DFT results

[DFT (r2SCAN)] Ti5Si3C [P63/mcm]: mean Bader charge on titanium atoms = 1.33 e, mean Bader charge on silicon atoms = -1.63 e, mean Bader charge on carbon atoms = -1.77 e
[DFT (r2SCAN)] LaPt2SnSb [P4/nmm]: mean Bader charge on lanthanum atoms = 1.64 e, mean Bader charge on platinum atoms = -1.22 e, mean Bader charge on tin atoms = 0.52 e, mean Bader charge on antimony atoms = 0.28 e
[DFT (r2SCAN)] monoclinic FeInPd4 [C2/m, monoclinic]: mean Bader charge on iron atoms = 0.73 e, mean Bader charge on palladium atoms = -0.37 e, mean Bader charge on indium atoms = 0.75 e
[DFT (r2SCAN)] tetragonal CaPd9Y2 [P4/mmm, tetragonal]: mean Bader charge on calcium atoms = 1.33 e, mean Bader charge on yttrium atoms = 1.74 e, mean Bader charge on palladium atoms = -0.53 e
[r2SCAN+rVV10] rhombohedral CsI6K2Sb [R3, rhombohedral]: mean Bader charge on cesium atoms = 0.83 e, mean Bader charge on potassium atoms = 0.83 e, mean Bader charge on antimony atoms = 1.10 e, mean Bader charge on iodine atoms = -0.60 e
[DFT (r2SCAN)] PrAsSe [P4/nmm]: mean Bader charge on praseodymium atoms = 1.79 e, mean Bader charge on arsenic atoms = -0.56 e, mean Bader charge on selenium atoms = -1.23 e
[DFT (r2SCAN)] orthorhombic Sc2Se [Pnma, orthorhombic]: mean Bader charge on scandium atoms = 0.91 e, mean Bader charge on selenium atoms = -1.74 e
[r2SCAN+rVV10] Sr3GaO [Pm-3m]: mean Bader charge on strontium atoms = 1.29 e, mean Bader charge on gallium atoms = -2.31 e, mean Bader charge on oxygen atoms = -1.56 e
[DFT (r2SCAN)] orthorhombic La5N9Si3 [Cmce, orthorhombic]: mean Bader charge on lanthanum atoms = 1.92 e, mean Bader charge on silicon atoms = 3.15 e, mean Bader charge on nitrogen atoms = -2.12 e
[r2SCAN+rVV10] C2H6ClCuN7 [P21/c]: mean Bader charge on copper atoms = 1.10 e, mean Bader charge on carbon atoms = 0.22 e, mean Bader charge on nitrogen atoms = -0.34 e, mean Bader charge on hydrogen atoms = 0.20 e, mean Bader charge on chlorine atoms = -0.32 e
[DFT (r2SCAN)] orthorhombic Ca5Cu2Sn5 [Immm, orthorhombic]: mean Bader charge on calcium atoms = 1.34 e, mean Bader charge on copper atoms = -0.50 e, mean Bader charge on tin atoms = -1.14 e
[r2SCAN+rVV10] monoclinic C10H10Cl2N6O2Zn [P2_1/m, monoclinic]: mean Bader charge on zinc atoms = 1.18 e, mean Bader charge on carbon atoms = 0.77 e, mean Bader charge on oxygen atoms = -1.25 e, mean Bader charge on nitrogen atoms = -1.32 e, mean Bader charge on hydrogen atoms = 0.29 e, mean Bader charge on chlorine atoms = -0.67 e
[DFT (r2SCAN)] Sr4AgGa3 [Pmm2]: mean Bader charge on strontium atoms = 1.28 e, mean Bader charge on silver atoms = -1.31 e, mean Bader charge on gallium atoms = -1.27 e
[r2SCAN+U] tetragonal Cr2NO5Sr2 [P4/mmm, tetragonal]: mean Bader charge on strontium atoms = 1.62 e, mean Bader charge on chromium atoms = 2.02 e, mean Bader charge on oxygen atoms = -1.24 e, mean Bader charge on nitrogen atoms = -1.08 e
[r2SCAN+rVV10] monoclinic ordered Rb0.75Li0.25TlCl2 [C2/m, monoclinic]: mean Bader charge on rubidium atoms = 0.84 e, mean Bader charge on lithium atoms = 0.94 e, mean Bader charge on thallium atoms = 0.72 e, mean Bader charge on chlorine atoms = -0.80 e
[r2SCAN+rVV10] orthorhombic Br5CsTl4 [Immm, orthorhombic]: mean Bader charge on cesium atoms = 0.82 e, mean Bader charge on thallium atoms = 0.67 e, mean Bader charge on bromine atoms = -0.70 e
[r2SCAN+rVV10] Cs2KYAs2 [Ibam]: mean Bader charge on cesium atoms = 0.70 e, mean Bader charge on potassium atoms = 0.72 e, mean Bader charge on yttrium atoms = 1.71 e, mean Bader charge on arsenic atoms = -1.91 e
[DFT (r2SCAN)] LaNi10Si2 [P4/nmm]: mean Bader charge on lanthanum atoms = 1.47 e, mean Bader charge on nickel atoms = -0.21 e, mean Bader charge on silicon atoms = 0.31 e
[DFT (r2SCAN)] tetragonal AgCuLa6 [I4/mmm, tetragonal]: mean Bader charge on lanthanum atoms = 0.45 e, mean Bader charge on copper atoms = -1.31 e, mean Bader charge on silver atoms = -1.42 e
[DFT (r2SCAN)] CaPt2Si2 [P4/nmm]: mean Bader charge on calcium atoms = 1.43 e, mean Bader charge on platinum atoms = -1.66 e, mean Bader charge on silicon atoms = 0.94 e
[DFT (r2SCAN)] triclinic Ga3N3OZn [P1, triclinic]: mean Bader charge on zinc atoms = 1.16 e, mean Bader charge on gallium atoms = 1.69 e, mean Bader charge on oxygen atoms = -1.33 e, mean Bader charge on nitrogen atoms = -1.64 e
[DFT (r2SCAN)] tetragonal LaRh4Sb3Sr2 [P-4m2, tetragonal]: mean Bader charge on strontium atoms = 1.40 e, mean Bader charge on lanthanum atoms = 1.26 e, mean Bader charge on rhodium atoms = -0.85 e, mean Bader charge on antimony atoms = -0.22 e
[r2SCAN+rVV10] IrNb3S8 [C2/m]: mean Bader charge on iridium atoms = 0.53 e, mean Bader charge on niobium atoms = 1.88 e, mean Bader charge on sulfur atoms = -0.77 e
[r2SCAN+U] monoclinic CoO12Ru2Sr6 [C2/m, monoclinic]: mean Bader charge on strontium atoms = 1.60 e, mean Bader charge on cobalt atoms = 1.45 e, mean Bader charge on ruthenium atoms = 2.06 e, mean Bader charge on oxygen atoms = -1.26 e
[DFT (r2SCAN)] trigonal Ba2In6Sn [P-3m1, trigonal]: mean Bader charge on barium atoms = 1.18 e, mean Bader charge on indium atoms = -0.32 e, mean Bader charge on tin atoms = -0.44 e
[DFT (r2SCAN)] rhombohedral Cr2MnScSe6 [R3, rhombohedral]: mean Bader charge on manganese atoms = 1.21 e, mean Bader charge on scandium atoms = 1.77 e, mean Bader charge on chromium atoms = 1.26 e, mean Bader charge on selenium atoms = -0.92 e
[r2SCAN+rVV10] C2H7N7 [Pnma]: mean Bader charge on carbon atoms = 0.66 e, mean Bader charge on hydrogen atoms = 0.32 e, mean Bader charge on nitrogen atoms = -0.51 e
[r2SCAN+rVV10] monoclinic CsI3In2 [C2/c, monoclinic]: mean Bader charge on cesium atoms = 0.80 e, mean Bader charge on indium atoms = 0.63 e, mean Bader charge on iodine atoms = -0.69 e
[DFT (r2SCAN)] tetragonal Ga12Nd2Pd [P4/nbm, tetragonal]: mean Bader charge on neodymium atoms = 1.45 e, mean Bader charge on palladium atoms = -0.96 e, mean Bader charge on gallium atoms = -0.16 e
[r2SCAN+rVV10] cubic Fr2O3Pb2 [I2_13, cubic]: mean Bader charge on francium atoms = 0.81 e, mean Bader charge on lead atoms = 1.13 e, mean Bader charge on oxygen atoms = -1.29 e
[DFT (r2SCAN)] Sc2GaGe [P21/m]: mean Bader charge on scandium atoms = 1.49 e, mean Bader charge on gallium atoms = -1.30 e, mean Bader charge on germanium atoms = -1.68 e
[r2SCAN+U+rVV10] orthorhombic F5Mn [Pnma, orthorhombic]: mean Bader charge on manganese atoms = 2.35 e, mean Bader charge on fluorine atoms = -0.47 e